Computed values

Q: What does AFQMC on the volume (with the RPA's size correction) give for Al2 Se4 Sr1 (space group C2/c)?
A: The equilibrium volume V0 from auxiliary-field QMC is 27.00 Å³/atom, the relative change in cell volume on going from DFT to auxiliary-field QMC is -3.3 % and the AFQMC bulk modulus is 22.9 GPa.

Task: estimate the DFT (r2SCAN) result for Cr1 N2 Y1 (space group Pnma).
Answer: magnetic moment per atom 0.00 μB per atom

Task: estimate the hybrid DFT (HSE06) result for Nb2 O15 Sr4 Ti3 (space group R3̄m).
Answer: calculated band-gap energy 3.16 eV

Q: What does r²SCAN+U+rVV10 give for Ra2Ag2O5 (space group Pna21)?
A: The bulk elastic modulus is 37 GPa.

Task: estimate the PET-OMat corrected by r²SCAN, by classical dynamics at 300 K result for Mg1 O3 V1 (space group Cmcm).
Answer: linear expansion coefficient α at 300 K from MD with a DFT-corrected force field 4.8 ppm/°C

Q: What does DFT (r2SCAN) give for Ru1 Si2 (space group Cmce)?
A: The volumetric mass density is 6.25 g cm⁻³, the E_compound − E_competing phases is -46 meV per atom and the cohesive energy is 5.77 eV atom⁻¹.

Task: estimate the DFT (r2SCAN) result for Ag2 Ca3 P4 Zn2 (space group P3̄m1).
Answer: bulk elastic modulus 70 GPa

Q: What does DFT (r2SCAN) give for Ga8BiAs7 (space group F-43m)?
A: The bulk elastic modulus is 67 GPa.

Task: estimate the r²SCAN+rVV10 result for pyrite-type MgTe₂(100).
Answer: ionization energy 5.29 eV

Q: What does r²SCAN+rVV10 give for F1 K1 S2 Zr1 (space group Pnma)?
A: The volumetric mass density is 2.97 g cm⁻³, the E_compound − E_competing phases is 174 meV per atom and the cohesive energy is 5.01 eV atom⁻¹.

Task: estimate the DFT (r2SCAN) result for Co8 Cu1 (space group I4/mmm).
Answer: V/N 10.9 Å³/atom

Q: What does DFT (r2SCAN) give for Fe3 Ir8(112) (space group C2/m)?
A: The γ_surf is 2.53 J m-2.

Q: What does DFT (r2SCAN) give for O1 Sc2 Te2 (space group C2/m)?
A: The volumetric mass density is 4.94 g cm⁻³, the E_compound − E_competing phases is 69 meV per atom and the cohesive energy is 5.27 eV atom⁻¹.

Task: estimate the DFT (r2SCAN) result for Mn2As (space group P4/nmm).
Answer: formation energy from the elements -0.36 eV atom⁻¹

Task: estimate the r²SCAN+rVV10 result for the (11-20) surface of CdGaSbTe (space group R3m).
Answer: γ_surf 0.48 J m-2

In the lab, ThO2 (Fm-3m) shows a band gap of 5.5 eV (approximate).
Task: estimate the hybrid DFT (HSE06) result for thorianite (ThO₂).
Answer: calculated minimum direct band gap 6.22 eV